First-principles data

formula; case; method; remark; initial-state In 1s binding-energy shift (relative to its element's mean in the defect-free film) [eV]; initial-state In 1s binding-energy shift (relative to the same atom without the defect) [eV]
amorphous InGaZnO4 of low density (5.53 g/cm³); "In atom (with a share of the trapped electrons; neighbours O at 2.17, 2.18, 2.18 and 2.24 Å; nearest metal Ga at 2.62 Å; 3.84 Å from the defect) at interstitial H (charge -1; as a hydroxyl; nearest metals Ga at 2.6 Å, Ga at 2.7 Å, Zn at 2.8 Å, In at 2.9 Å and In at 3.0 Å)"; r2SCAN; "not checked against measurements; a learned potential made the glass; metals trap two of the electrons, and in HSE06 such forms are almost never as stable as charge +1; includes a lasting rearrangement of the glass; without the cell's charged background, about 0.2 eV higher per unit of positive charge; with the core hole its sign may differ"; -0.02; 0.50